| Compound | Symmetry | System | Method | Remark | Result |
|---|---|---|---|---|---|
| wurtzite-type AlN with calcium substituted on 16.7% and hafnium on 16.7% of the cation sites | - | zero stress, single Al32Ca8Hf8N48 SQS, lowest-energy unconstrained switching path found, 48 f.u. reversed | LDA | not checked against measurements | polarization switching barrier 41.3 meV per formula unit |
| CH2 adsorbed on Si-terminated HfSi(210) (axes b < c < a) | - | - | rev-vdW-DF2 | this method missed its lab check | formation energy referenced to gas-phase CH4 and H2 0.56 eV |
| TaN | No. 187 | Ag impurity, chemical potentials bounded by the elemental phases or spontaneous vacancy formation, competing compounds not considered | r2SCAN | this method missed its lab check; may not be converged with the cell's size; this route is in doubt | equilibrium activation energy for diffusion by the N vacancy mechanism, relative to its most stable site (Ta-rich limit) 10.23 eV; equilibrium activation energy for diffusion by the N vacancy mechanism, relative to its most stable site (N-rich limit) 18.19 eV |
| OH-terminated amorphous SiO2 (4.1 OH nm⁻²) | - | bis(ethylcyclopentadienyl)ruthenium adsorbed on a full inhibitor layer of (3-aminopropyl)triethoxysilane (bound by APTES + H* → SiC7H18NO2* + C2H6O; 1.4 per nm²), less one molecule per cell,, A = 1.45 nm² per cell | transition-state theory on r²SCAN+rVV10 | not checked against measurements; one patch of a glass that a learned potential made; the slab has a lower form; with estimated vibrations | molecular desorption activation energy from the local Arrhenius slope at 250 °C 1.09 eV; log10 of the frequency factor for molecular desorption in s⁻¹ at 250 °C 18.2; base-10 logarithm of the rate constant for desorption of the intact molecule in s⁻¹ at 150 °C 5.2; base-10 logarithm of the rate constant for desorption of the intact molecule in s⁻¹ at 250 °C 7.7; base-10 logarithm of the rate constant for desorption of the intact molecule in s⁻¹ at 350 °C 9.4 |
| monoclinic HfO2(-111) ALD starting surface with 2.3 terminal hydroxyls and 2.3 bridging hydroxyls (OH) per nm² | - | reaction O-H* + Hf(OiPr)4 → O-Hf(OiPr)3* + iPrOH (first ligand exchange), A = 1.31 nm² per surface cell | ωB97M-V//r²SCAN+rVV10 | not checked against measurements | adsorption energy before reaction (negative if bound) -4.38 eV; reaction energy after desorption of the gaseous product, relative to the separated reactants -3.39 eV; reaction energy from separated reactants to adsorbed products, before desorption -3.78 eV; ΔE_des of the gaseous product 0.39 eV |
| pristine Ru(0001) | - | reaction C6H13S* + H2O → HexSH + OH* at a full inhibitor layer of hexanethiol (bound by HexSH → C6H13S* + ½ H2; 5.7 per nm²), cell footprint 1.57 nm², gas pressure set to 10 Pa | transition-state theory on rev-vdW-DF2//r²SCAN+rVV10 | r2SCAN+rVV10 missed its lab check on layers' densities and losses; a higher saddle may lie on the way; the loss may only thin the layer | log10 of the site-normalised net rate (s⁻¹) at 150 °C, parallel reactions not considered -21.3; log10 of the site-normalised net rate (s⁻¹) at 250 °C, parallel reactions not considered -15.8; log10 of the site-normalised net rate (s⁻¹) at 350 °C, parallel reactions not considered -12.1; log10 of the site-normalised net rate (s⁻¹) at 450 °C, parallel reactions not considered -9.4 |
| wurtzite GaN | No. 186 | Sb at the N position, most favourable atomic arrangement for each defect charge | r2SCAN | not checked against measurements | relaxation volume in charge state +1 with the Fermi level at the valence band maximum 24.0 Å3; relaxation volume in charge state +1 with the Fermi level at the conduction band minimum 29.7 Å3; gradient of formation energy against tensile biaxial strain, (001) plane, charge +1, p-type limit (E_F at VBM) -428 meV/%; strain sensitivity of the defect formation energy under [100] uniaxial tensile stress, signed minimum over orientations (q = +1, Fermi level at VBM) -167 meV/%; max ∂E_form/∂ε for [100] uniaxial stress, tension positive, maximum taken over orientations, charge state q = +1, ε_F = VBM -133 meV/% |
| bare Cu(111) | - | reaction CHO2* → H* + CO2 at a full inhibitor layer of HCOOH (bound by HCOOH → CHO2* + ½ H2; 6.7 per nm²), 1.48 nm² cell | transition-state theory on rev-vdW-DF2//r²SCAN+rVV10 | r2SCAN+rVV10 missed its lab check on layers' densities and losses; a higher saddle may lie on the way; other bonds change too | log10 of the site-normalised net rate (s⁻¹) at 150 °C, parallel reactions not considered 5.1; log10 of the site-normalised net rate (s⁻¹) at 250 °C, parallel reactions not considered 6.8; log10 of the site-normalised net rate (s⁻¹) at 350 °C, parallel reactions not considered 7.9; log10 of the site-normalised net rate (s⁻¹) at 450 °C, parallel reactions not considered 8.8 |